First-principles data

Task: estimate the r2SCAN+rVV10 result for MgMnSe2 in Pna21.
Answer: effective mass of electrons along the crystallographic b axis 0.39 m_0, electron effective mass along the c axis 0.55 m_0 and m<sub>e</sub>* along a 0.59 m_0